Simulation summary

According to DFT-r2SCAN, RbY₂AsS₂ (No. 164) has a ΔH_f of -2.0 eV/atom.